First-principles data

At the DFT-r2SCAN level, La3ScO6 (space group R-3) shows a ρ of 5.61 g/cm^3, a signed distance to the hull of all other phases (positive above) of 44 meV atom⁻¹ and a crystal binding energy relative to isolated atoms of 7.00 eV per atom.
At the HSEsol level, TiAl31Bi16Sb16 (space group No. 5) (remark: the magnetic order is undecided) shows a net spin moment of 0.02 Bohr magnetons per atom.
At the DFT-r2SCAN level, Pd5InAl2 (space group Cmmm) shows a shear modulus G of 56 GPa and a Young's modulus E of 151 GPa.
According to r2SCAN, against HSE06's band edges, a Mn_Bi center in La4Bi2O9 (space group No. 1) has a donor transition level below the conduction band minimum of 2.82 eV, an acceptor charge transition level referenced to the VBM of 2.56 eV and an ionisation energy of the defect's deepest level with respect to the closer band edge of 1.04 eV.
According to r2SCAN+U, a (10-1) slab of Mn2VO5 (space group No. 15) has a H2O adsorption energy at a metal or metalloid cation site of -1.16 eV, a NH3 adsorption energy at a metal or metalloid cation site of -1.28 eV and a relative energy of adsorption ΔEad(H2O) − ΔEad(NH3) at a surface metal or metalloid ion of 0.12 eV.
At the DFT-HSE06 level, actinium nitride (space group No. 186) shows a calculated direct band gap of 1.57 eV and a calculated SOC-corrected band gap of 0.84 eV.
According to r2SCAN+rVV10, rock-salt PbTe (space group Fm-3m) has a ρ of 8.13 g/cm^3, a signed distance to the hull of all other phases (positive above) of -282 meV atom⁻¹ and a crystal binding energy relative to isolated atoms of 3.29 eV per atom. Measurements on it find a density of 8.25 g/cm³ (NaCl type, X-ray density from lattice constant) and a cohesive energy of 465 kJ/mol (heats of formation).
At the the study of a defect (r2SCAN+rVV10, against HSE06's band edges) level, Be on Ga's site in InGa2As3 (space group Cc) shows an E_f(defect) at EF = (EV + EC)/2 for the most favorable chemical potentials of -0.03 eV and a formation energy of the defect on its preferred site (Fermi level at midgap, most favourable chemical potentials) of -0.03 eV.
According to r2SCAN+rVV10, Sr3SbAs2 (space group No. 189) has a heat of formation of -1.23 eV per atom.
According to DFT-r2SCAN, BaCd2P2 (space group No. 164) has an incompressibility of 56 GPa.
At the DFT-r2SCAN level, Tl2SnSe4 (space group No. 40) shows a net spin moment of 0.00 Bohr magnetons per atom.
At the DFT-r2SCAN level, the (011) surface of Sc5Pt4Ge6 (space group Immm) (remark: on the ScGe side of (011), C next to Sc, H to Ge and Sc) shows a r²SCAN barrier height ΔE‡ for dissociating adsorbed CH4 of 1.08 eV, an activation barrier Ea for dissociative adsorption of CH4(g) calculated with the r2SCAN functional of 0.878 eV, a r²SCAN co-adsorption energy of adjacent CH4 fragments of 0.29 eV and a CH4 dissociation TS energy (r2SCAN) of 0.88 eV.
According to HSE06+D3, AlAsO3 (space group R-3) has a heat of formation of -2.21 eV per atom.
According to DFT-r2SCAN, a neutral v_N center in HoTaN2 (space group No. 194) (remark: 4f moments left out) has a net moment change per monovacancy (ΔM_vac) of 0.81 μ_B.
At the DFT-HSE06 level, InAsTe (space group No. 62) shows a calculated band gap of 0.77 eV.
At the r2SCANh level, In5SnSb3Te (space group No. 1) shows a calculated direct band gap of 0.42 eV, a ρ of 5.57 g/cm^3 and a signed distance to the hull of all other phases (positive above) of 4 meV atom⁻¹.
At the DFT-r2SCAN level, Al2S3 (space group R-3c) shows an incompressibility of 106 GPa.
At the DFT-PBEsol level, BeGa2S4 (space group No. 82) shows a heat of formation of -0.81 eV per atom.
At the G₀W₀@r2SCAN, with the vacuum from r2SCAN level, the (101) surface of Nd3SbO7 (space group Cmcm) (remark: 4f levels left out) shows a depth of the G0W0 conduction band minimum below the vacuum level at the most stable surface of 2.13 eV and an ionisation energy of the most stable surface (G₀W₀) of 7.28 eV.
According to DFT-r2SCAN, an O_i center in ordered Hf1.5Zr0.5C (space group No. 166) has a binding energy of a single interstitial O atom of 6.23 eV, a change in cell volume induced by one extra oxygen atom of -2.1 Å3 and a change in total magnetization of the cell upon insertion of one O atom of 0.00 μ_B.
At the DFT-r2SCAN level, lithium aluminum telluride (space group No. 122) shows an incompressibility of 30 GPa.
At the DFT-r2SCAN level, MgIrGa (space group No. 62) shows a net spin moment of 0.00 Bohr magnetons per atom.
According to DFT-r2SCAN, Ca2Mn3O8 (space group No. 12) has a surface oxygen vacancy formation energy of 2.13 eV.
At the DFT-HSE06 level, Mg2GaPN4 (space group Pc) shows a calculated direct band gap of 5.19 eV.